Task: estimate the DFT-r2SCAN result for NaBaB5O9 (space group P21/c, #14).
Answer: effective mass of electrons 0.73 m_e

Task: estimate the r2SCAN+U result for CaCoTeO6 (space group C2).
Answer: effective mass of electrons 21.00 m_e

Task: estimate the r2SCAN+rVV10 result for Ra2AsCl (space group R-3m, #166).
Answer: effective mass of electrons 0.47 m_e

Task: estimate the DFT-r2SCAN result for AcPdTeO6 (space group P-31c).
Answer: effective mass of electrons 3.90 m_e

Task: estimate the r2SCAN+rVV10 result for La2Mn2Se5 (space group Ima2).
Answer: effective mass of electrons 1.10 m_e

Q: What does r2SCAN+rVV10 give for RbBeInBr4 (rubidium beryllium indium bromide) (space group P21/m, #11)?
A: The effective mass of electrons is 1.50 m_e.

Task: estimate the r2SCAN+rVV10 result for C13H22O2 (space group P21, #4).
Answer: effective mass of electrons 3.00 m_e

Task: estimate the DFT-r2SCAN result for Cu6OF11 (space group P1).
Answer: effective mass of electrons 3.50 m_e